| Compound | Functional | Remark | Result |
|---|---|---|---|
| VIr on GaN(10-10) | DFT-r2SCAN | - | interface energy 1.69 J/m² |
| cubic RuAl(110) covered by hexagonal NbN(10-10) | r2SCAN+rVV10 | - | work of separation 3.30 J/m²; shortest distance across 1.98 Å; contact potential 0.81 eV |
| cubic YbHg(100) contact on cubic AlP(100) | r2SCAN+rVV10 with HSE06 band edges | this method failed a lab check: a barrier's change between two metals on one substrate | electron barrier 0.55 eV; hole barrier 1.72 eV |
| tetragonal Hf3Te2(001) covered by cubic CoSi2(110) | r2SCAN+rVV10 | - | work of separation 0.71 J/m²; shortest distance across 2.64 Å; contact potential 0.87 eV |
| Na(110)/bixbyite-structured Sc2O3(110) | r2SCAN+rVV10 | this method failed a lab check: a work of adhesion's change between two substrates | work of separation 0.66 J/m²; work of adhesion (at most twice the metal's surface energy) 0.53 J/m²; contact angle 0 degrees |
| R-3m PdCoO2(01-12) on P21/m HfSe3(001) | r2SCAN+rVV10 | - | shortest distance across 2.62 Å; interface dipole -0.23 eV |
| tetragonal Ti2N(111) covered by tetragonal NbTe4(110) | r2SCAN+rVV10 | - | work of separation 2.44 J/m²; shortest distance across 2.64 Å; contact potential -0.05 eV |
| vertical HfNCl/Mo0.5W0.5Te2 heterostructure of monolayers | r2SCAN+rVV10 with HSE06 band edges | - | electron barrier from the lower sheet into the upper -0.539 eV |